When P-4m2 AlGaAs2(100) [zincblende (110)] on Imma MgB7(010) is calculated with r2SCAN+rVV10, the work per unit area to separate the interface into two free surfaces is 2.55 J m-2, the minimum distance across the interface d_min is 2.12 Å and the interface dipole barrier is 0.53 eV.

When Fm-3m Cs2TeCl6(100) on P4/nmm WO3(001) is calculated with r2SCAN+rVV10, the work per unit area to separate the interface into two free surfaces is 0.16 J m-2, the minimum distance across the interface d_min is 3.10 Å and the interface dipole barrier is -1.29 eV.

We ran r2SCAN+rVV10 on the Ti5Si4(100)/InGaO3(10-10) interface (remark: this method failed a lab check: work of separation) and found that its work per unit area to separate the interface into two free surfaces is 2.59 J m-2.

When the CuAl2(110)/BaCu2Se2(001) interface is calculated with r2SCAN+rVV10 (remark: this method failed a lab check: work of separation), the work per unit area to separate the interface into two free surfaces is 1.76 J m-2.